When rhombohedral Zr3TaHf2N6 [R32, rhombohedral] is calculated with r2SCAN, the volume is 11.6 Å³/atom.
When 3R-niobium disulfide (+1.5% shear, axes [11-20] and [0001]) is calculated with HSE06+D3(BJ), the lowest optical phonon at the zone centre (negative if imaginary) is 236.3 cm⁻¹.
When tetragonal GaAu2Ti3 [P4/mmm, tetragonal] (lattice fixed to that of Ti3Pt2Ga) is calculated with LDA, the density of states within about 0.2 eV of the Fermi level is 0.973 states/eV per atom.
When rhombohedral MgSbO3 [R-3, rhombohedral] (lattice fixed to that of MgBiO3) is calculated with r2SCAN, the theoretical band gap is 1.88 eV.
When Sc2YAl2N5 [R3m] is calculated with HSE06, the theoretical smallest direct gap is 2.195 eV.
We ran PET-OMAD-S+D3(BJ) (machine-learned potential) on pyrochlore lutetium titanate [Fd-3m, cubic] (uniaxial strain ∥ [001]: -1%) and found that its volume is 11.2 Å³/atom.
In experiments on unstrained LaFeO3 (orthorhombic perovskite, Pnma), the saturation moment per atom is 0.0088 μB (single crystal, in a saturating field, weak ferromagnetic moment of canted antiferromagnet, bulk). When rhombohedral lanthanum ferrite (+2.4% equibiaxial strain in (0001)) is calculated with AM05, the net moment is 0.78 μB/atom.
We ran HSE06 on monoclinic Sn2PbTe2Se [C2, monoclinic] (remark: doubtful: it includes the strain energy of another functional's geometry) and found that its energy of formation is -0.37 eV/atom.